Formula	Space group	System	Functional	Remark	Result
CoRuSi$_{2}$	P4/mmm	(110)-oriented surface, d$_{slab}$ = 6.1 Å	RPBE	-	density of states within about 0.2 eV of the Fermi energy 0.396 states/eV per atom
NiFe	Pmmn	(100) surface, 5.0 Å film	r2SCAN	-	density of states within about 0.2 eV of the Fermi energy 0.933 states/eV per atom; spin polarisation near the Fermi level -67.02 %; maximum local spin moment 3.150 μB
CuCoGe$_{2}$	Pmn2$_{1}$	-	vdW-DF2	-	density of states within about 0.2 eV of the Fermi energy 0.400 states/eV per atom
delta-tungsten mononitride	P-6m2	-	PBEsol	-	density of states within about 0.2 eV of the Fermi energy 0.512 states/eV per atom; mean Fermi velocity ⟨v$_{F}$⟩ 7.066 10⁵ m/s
HfZrSi$_{2}$	P2$_{1}$/m	(010)-oriented surface, d$_{slab}$ = 7.5 Å	r2SCAN	-	density of states within about 0.2 eV of the Fermi energy 0.406 states/eV per atom
titanium monoboride	Pnma	(010)-oriented surface, d$_{slab}$ = 6.1 Å	PBEsol	-	density of states within about 0.2 eV of the Fermi energy 0.671 states/eV per atom
3R-Ta2CS2	R-3m	sheet, 1 layer	PBE+D3(BJ)	-	density of states within about 0.2 eV of the Fermi energy 0.266 states/eV per atom
TiVSi4	F222	(110) surface, 8.1 Å film	PBE	-	density of states within about 0.2 eV of the Fermi energy 0.665 states/eV per atom
La4BiSb	I4mm	-	r2SCAN	-	density of states within about 0.2 eV of the Fermi energy 1.220 states/eV per atom
RhLi$_{4}$H$_{4}$	I4/m	(001)-oriented surface, d$_{slab}$ = 8.0 Å	PBE	-	density of states within about 0.2 eV of the Fermi energy 0.178 states/eV per atom
hafnium ditelluride	P-3m1	sheet, 3L	PBE+D3(BJ)	-	density of states within about 0.2 eV of the Fermi energy 0.279 states/eV per atom
NbSiAs	P4/nmm	-	PBE	-	density of states within about 0.2 eV of the Fermi energy 0.209 states/eV per atom
ZrBeB	P-6m2	(11-20)-oriented surface, d$_{slab}$ = 6.8 Å	r2SCAN	-	density of states within about 0.2 eV of the Fermi energy 0.547 states/eV per atom
B20 manganese monogermanide	-	(001)-oriented surface, d$_{slab}$ = 7.0 Å	LDA	-	density of states within about 0.2 eV of the Fermi energy 0.805 states/eV per atom; spin polarisation near the Fermi level -11.89 %; maximum local spin moment 2.745 μB
Pt2InAs	Pmn21	-	PBE	-	density of states within about 0.2 eV of the Fermi energy 0.288 states/eV per atom
NaBi	-	(110) film, about 12 Å thick ({100} on the underlying cubic axes), with Ag for the outermost Na	LDA	doubtful	density of states within about 0.2 eV of the Fermi energy 0.567 states/eV per atom
ruthenium metal	-	(10-10) film, thickness t ≈ 9 Å	PBE	-	density of states within about 0.2 eV of the Fermi energy 1.305 states/eV per atom
Sn$_{8}$CuAu	C222	(010)-oriented surface, d$_{slab}$ = 5.8 Å	r2SCAN	-	density of states within about 0.2 eV of the Fermi energy 0.410 states/eV per atom
CuAu	P-6m2	(11-20)-oriented surface, d$_{slab}$ = 8.6 Å	r2SCAN	-	density of states within about 0.2 eV of the Fermi energy 0.322 states/eV per atom
RuOsB$_{4}$	Pmm2	(110)-oriented surface, d$_{slab}$ = 12.2 Å	vdW-DF	-	density of states within about 0.2 eV of the Fermi energy 0.302 states/eV per atom
ZnPtZr$_{4}$	C2/m	(100)-oriented surface, d$_{slab}$ = 21.7 Å	PBEsol	-	density of states within about 0.2 eV of the Fermi energy 1.038 states/eV per atom
cerium nickel borocarbide	I4/mmm	-	rev-vdW-DF2	-	density of states within about 0.2 eV of the Fermi energy 0.997 states/eV per atom
NiPdGeSi	Pmn2$_{1}$	-	PBEsol	-	density of states within about 0.2 eV of the Fermi energy 0.298 states/eV per atom
Ti2GeSi3	C2	(100) surface, 4.2 Å film	vdW-DF-cx	-	density of states within about 0.2 eV of the Fermi energy 0.656 states/eV per atom